Calculated properties

diamond-cubic Ge [Fd-3m], vacancy of Ge next to a vacancy of Ge, at the measured lattice, charge -2, spin 1, about C2h symmetry, nucleus: Ge with 3 Ge at 2.49 to 2.51 Å, 3.35 Å from the atom with the most spin, mean of 2 alike | PBEsol on HSE06 geometries (remark: the ground state is unsure; probably depends on the cell's size; the isotropic part lacks core polarization) | isotropic ⁷³Ge hyperfine coupling a: -28.9 MHz | axial ⁷³Ge hyperfine coupling b (A∥ = a + 2b): -0.75 MHz
zinc-blende Si0.5Ge0.5, V(Si)-B(Si) complex, an ordered alloy, charge 0, spin 1/2, about Cs symmetry, nucleus: Ge with 3 Si at 2.40 to 2.41 Å, with the most spin | HSE06 (remark: the isotropic part lacks core polarization) | isotropic ⁷³Ge hyperfine coupling a: -174 MHz | axial ⁷³Ge hyperfine coupling b (A∥ = a + 2b): -19.5 MHz
alpha-quartz SiO2 [P3221], Ge on Si's site next to interstitial O, charge -1, spin 1/2, about C1 symmetry, nucleus: Ge with 5 O at 1.76 to 1.91 Å, part of the defect, 1.91 Å from the atom with the most spin | PBEsol on HSE06 geometries (remark: the isotropic part lacks core polarization) | isotropic ⁷³Ge hyperfine coupling a: 24.3 MHz | axial ⁷³Ge hyperfine coupling b (A∥ = a + 2b): 0.61 MHz
rutile germania, V(Ge)-F(O) complex, charge -2, spin 1/2, about Cs symmetry, nucleus: Ge with 6 O at 1.86 to 1.91 Å, 1.91 Å from the atom with the most spin | r2SCAN on HSE06 geometries (remark: the isotropic part lacks core polarization) | isotropic ⁷³Ge hyperfine coupling a: 11.1 MHz | axial ⁷³Ge hyperfine coupling b (A∥ = a + 2b): 0.29 MHz
4H-silicon carbide [P6_3mc], H(i)-Ge(Si) complex, 4H polytype, charge 0, spin 1/2, on the quasi-cubic site of Si, about Cs symmetry, nucleus: Ge with 4 C at 1.95 to 1.96 Å, part of the defect, 2.5 Å from the atom with the most spin | DD-PBE0 on HSE06 geometries (remark: this charge is never the stable one; the isotropic part lacks core polarization) | isotropic ⁷³Ge hyperfine coupling a: -5.90 MHz | axial ⁷³Ge hyperfine coupling b (A∥ = a + 2b): -0.40 MHz
cubic indium(III) oxide, N(O)-Ge(In) complex, charge +3, spin 1/2, on the In site with 6 O at a mean 2.19 Å, about C1 symmetry, nucleus: Ge with 4 O at 1.84 to 1.93 Å and 1 N at 1.87 Å, part of the defect, 1.87 Å from the atom with the most spin | PBEsol on HSE06 geometries (remark: the isotropic part lacks core polarization) | isotropic ⁷³Ge hyperfine coupling a: 18.1 MHz | axial ⁷³Ge hyperfine coupling b (A∥ = a + 2b): 0.41 MHz
sinoite (disilicon dinitride oxide), Ge(Si), charge -1, spin 1/2, about C1 symmetry, nucleus: Ge with 1 O at 1.89 Å and 3 N at 1.89 to 1.95 Å, part of the defect and with the most spin | r2SCAN on HSE06 geometries (remark: this charge is never the stable one; the isotropic part lacks core polarization) | isotropic ⁷³Ge hyperfine coupling a: -754 MHz | axial ⁷³Ge hyperfine coupling b (A∥ = a + 2b): -10.8 MHz
2H-aluminum nitride, Ge(N), charge +1, spin 1, about Cs symmetry, nucleus: Ge with 4 Al at 2.28 to 2.42 Å, part of the defect and with the most spin | PBEsol on HSE06 geometries (remark: the isotropic part lacks core polarization) | isotropic ⁷³Ge hyperfine coupling a: -1.31 MHz | axial ⁷³Ge hyperfine coupling b (A∥ = a + 2b): 15.2 MHz
diamond cubic silicon [Fd-3m], C(i)-Ge(Si) complex, charge +1, spin 1/2, about Cs symmetry, nucleus: Ge with 4 Si at 2.41 to 2.50 Å, part of the defect, 3.81 Å from the atom with the most spin | DD-PBE0 on HSE06 geometries (remark: sensitive to the k-mesh; the isotropic part lacks core polarization) | isotropic ⁷³Ge hyperfine coupling a: 1.02 MHz | axial ⁷³Ge hyperfine coupling b (A∥ = a + 2b): -0.04 MHz
beta-gallium(III) oxide, V(Ga)-Ge(Ga) complex, charge -1, spin 1/2, on the Ga site with 4 O at a mean 1.84 Å and the Ga site with 4 O at a mean 1.84 Å, about Cs symmetry, nucleus: Ge with 6 O at 1.84 to 1.95 Å, part of the defect, 3.82 Å from the atom with the most spin | HSE06 (remark: this charge is never the stable one; the isotropic part lacks core polarization) | isotropic ⁷³Ge hyperfine coupling a: 0.24 MHz | axial ⁷³Ge hyperfine coupling b (A∥ = a + 2b): -0.05 MHz